Compound; Space group; System; Functional; Remark; Formation energy E_f [eV]
cubic CaHe2ZrF6; Fm-3m; neutral Vac(Ca) center, 40-atom cell, from the pure elements; PBEsol; doubtful: the cell's symmetry or starting geometry may have kept it from a lower structure; 15.37
TiMnIrGe; F-43m; neutral Ge-on-Ir antisite, 32-atom cell, from the pure elements; TM; doubtful: it includes the strain energy of another functional's geometry; 3.01
monoclinic Fe2Pt4Ni3; C2/m; neutral Vac(Ni) center (next to 4 Fe and 8 Pt), 36-atom cell, from the pure elements; r2SCAN; -; 1.00
trigonal GaAlAs2; P3m1; neutral Vac(As) center (site 5 of 6), 48-atom cell, from the pure elements; LDA; doubtful: it includes the strain energy of another functional's geometry; 4.02
tetragonal MgLaCoAl2; P4/mmm; neutral Vac(Al) center, 30-atom cell, from the pure elements; SOGGA; -; 2.91
Zr2PtGa3; P63/mmc; neutral Ga vacancy, 36-atom cell, from the pure elements; HSE06; doubtful: it includes the strain energy of another functional's geometry; 2.32
monoclinic Cd2SeTe; Cm; neutral Vac(Te) center (site 2 of 2), 32-atom cell, from the pure elements; HSE06; doubtful: it includes the strain energy of another functional's geometry; 2.62
V2W3CN4; P3m1; neutral V-on-W antisite (site 3 of 3), 40-atom cell, from the pure elements; rev-vdW-DF2; doubtful: it includes the strain energy of another functional's geometry; -2.56
tetragonal Ba2MgAg7; P-4m2; neutral Mg(Ag) center (site 5 of 5), 30-atom cell, from the pure elements; PBEsol; -; 0.29
Si3C2Ge; Pmn21; neutral C interstitial, 24-atom cell, from the pure elements; r2SCAN; -; 1.73
Ga8PAs4Sb3; R3m; neutral Ga vacancy (site 7 of 8), 48-atom cell, from the pure elements; PET-OMat-S (machine-learned potential); -; 3.14
hexagonal ScAuAl; P-62c; neutral Al(Sc) center, 36-atom cell, from the pure elements; optB88-vdW; doubtful: it includes the strain energy of another functional's geometry; 1.33
monoclinic MgCdZn4O6; Pm; neutral Vac(O) center (site 5 of 6), 24-atom cell, from the pure elements; MACE-MPA-0+D3(BJ) (machine-learned potential); -; 4.90
trigonal TiSn3NbS10; P3m1; neutral Vac(S) center (site 8 of 10), 45-atom cell, from the pure elements; HSE06+D3(BJ); doubtful: it includes the strain energy of another functional's geometry; 2.74
KCdBiCl6; P312; neutral Cl interstitial, 27-atom cell, from the pure elements; r²SCAN+D3(BJ); -; 0.68
cubic Rb2NbCl6; Fm-3m; neutral He(i) center, 36-atom cell, from the pure elements; r²SCAN+SOC; doubtful: it includes the strain energy of another functional's geometry; 0.31
orthorhombic HfFeIn5; Pmmm; neutral Hf(Fe) center, 28-atom cell, from the pure elements; HSE06; doubtful: it includes the strain energy of another functional's geometry; 0.45
Ca2Ni4CuGe3; P-4m2; neutral Ni vacancy (site 1 of 3), 30-atom cell, from the pure elements; LDA; doubtful: it includes the strain energy of another functional's geometry; 1.07
cubic Rb2AgCrCl6; Fm-3m; neutral Vac(Ag) center, 40-atom cell, from the pure elements; r²SCAN+rVV10; -; 1.37
triclinic BaAu11Zn; P-1; neutral Vac(Au) center (next to 10 Au), 26-atom cell, from the pure elements; PBEsol; -; 0.70
SrGd2Al2O7; I4/mmm; neutral Gd vacancy, 48-atom cell, from the pure elements; PBEsol; -; 12.03
Hf3Zr2N5; Cm; neutral Hf-on-Zr antisite (site 1 of 2), 30-atom cell, from the pure elements; PET-MAD-S 1.6 (machine-learned potential); -; -0.15
rhombohedral Hf2WCr3; R-3m; neutral Vac(Cr) center, 24-atom cell, from the pure elements; BEEF-vdW; doubtful: it includes the strain energy of another functional's geometry; 3.49
Y5Ni2As; Fmmm; neutral As vacancy, 32-atom cell, from the pure elements; PET-OMat-S (machine-learned potential); -; 3.55